At the r2SCAN level, tetragonal Cu4Sr2Ge3Sb [P-4m2, #115] shows a per-atom electron population of the occupied Cu(3d) states of 9.7, an occupied Cu 3d band centre relative to E_F of -3.27 eV, a per-atom electron population of the occupied Ge(4s) states of 1.7, an occupied Ge 4s band centre relative to E_F of -8.40 eV, a per-atom electron population of the occupied Ge(4p) states of 3.5 and an occupied Ge 4p band centre relative to E_F of -2.73 eV. According to r²SCAN+rVV10, YCuSnTe3 [Pnma] has a per-atom electron population of the occupied Te(5s) states of 1.8, an occupied Te 5s band center relative to the valence band maximum of -11.19 eV, a per-atom electron population of the occupied Te(5p) states of 4.6 and an occupied Te 5p band center relative to the valence band maximum of -2.65 eV. At the r2SCAN level, tetragonal Ir2TiZr [P4/mmm, #123] shows a per-atom electron population of the occupied Zr(4d) states of 3.1, an occupied Zr 4d band centre relative to E_F of -2.52 eV, a per-atom electron population of the occupied Ti(3d) states of 2.8, an occupied Ti 3d band centre relative to E_F of -3.16 eV, a per-atom electron population of the occupied Ir(5d) states of 7.9 and an occupied Ir 5d band centre relative to E_F of -3.38 eV. At the r2SCAN level, tetragonal Ru4ThB4 [I41/acd, #142] shows a per-atom electron population of the occupied Th(6d) states of 2.5, an occupied Th 6d band centre relative to E_F of -3.32 eV, a per-atom electron population of the occupied Th(5f) states of 0.7, an occupied Th 5f band centre relative to E_F of -2.05 eV, a per-atom electron population of the occupied Ru(4d) states of 7.1 and an occupied Ru 4d band centre relative to E_F of -2.85 eV. At the r2SCAN level, tetragonal Ni3CoSc4 [P4/mmm, #123] shows a per-atom electron population of the occupied Sc(3d) states of 2.0, an occupied Sc 3d band centre relative to E_F of -2.12 eV, a per-atom electron population of the occupied Co(3d) states of 7.9, an occupied Co 3d band centre relative to E_F of -1.97 eV, a per-atom electron population of the occupied Ni(3d) states of 8.9 and an occupied Ni 3d band centre relative to E_F of -2.14 eV. According to r²SCAN+rVV10, monoclinic PuNp2K3Te6 [C2/m, #12] has a per-atom electron population of the occupied Pu(5f) states of 5.4, an occupied Pu 5f band center relative to the valence band maximum of -0.80 eV, a per-atom electron population of the occupied Te(5s) states of 1.7, an occupied Te 5s band center relative to the valence band maximum of -10.54 eV, a per-atom electron population of the occupied Te(5p) states of 4.7 and an occupied Te 5p band center relative to the valence band maximum of -2.15 eV. At the r2SCAN level, orthorhombic KNH2SO3 [Pbcm, #57] shows a per-atom electron population of the occupied K(3p) states of 6.0, an occupied K 3p band center relative to the valence band maximum of -10.99 eV, a per-atom electron population of the occupied N(2p) states of 4.3, an occupied N 2p band center relative to the valence band maximum of -4.07 eV, a per-atom electron population of the occupied H(1s) states of 0.5 and an occupied H 1s band center relative to the valence band maximum of -6.75 eV. At the r²SCAN+rVV10 level, triclinic C18H14N4O2 [P-1, #2] shows a per-atom electron population of the occupied N(2p) states of 3.6 and an occupied N 2p band center relative to the valence band maximum of -4.81 eV. At the r2SCAN level, orthorhombic In2Ca3Ge3 [Cmcm, #63] shows a per-atom electron population of the occupied Ge(4p) states of 3.4 and an occupied Ge 4p band centre relative to E_F of -2.51 eV. According to r2SCAN, monoclinic PdBa2TeO6 [C2/m, #12] has a per-atom electron population of the occupied Te(5p) states of 1.2, an occupied Te 5p band center relative to the valence band maximum of -6.19 eV, a per-atom electron population of the occupied O(2p) states of 5.1 and an occupied O 2p band center relative to the valence band maximum of -3.17 eV. According to r2SCAN, monoclinic Sn2Pt2TiZr [Pm, #6] has a per-atom electron population of the occupied Zr(4d) states of 3.0, an occupied Zr 4d band center relative to the valence band maximum of -2.28 eV, a per-atom electron population of the occupied Ti(3d) states of 2.8, an occupied Ti 3d band center relative to the valence band maximum of -1.61 eV, a per-atom electron population of the occupied Pt(5d) states of 8.9 and an occupied Pt 5d band center relative to the valence band maximum of -3.91 eV. According to r2SCAN, Ti2Mn5AlB2 [P4/mbm] has a per-atom electron population of the occupied Ti(3d) states of 2.9, an occupied Ti 3d band centre relative to E_F of -1.93 eV, a per-atom electron population of the occupied Mn(3d) states of 5.8, an occupied Mn 3d band centre relative to E_F of -2.33 eV, a per-atom electron population of the occupied Al(3p) states of 2.6 and an occupied Al 3p band centre relative to E_F of -3.27 eV.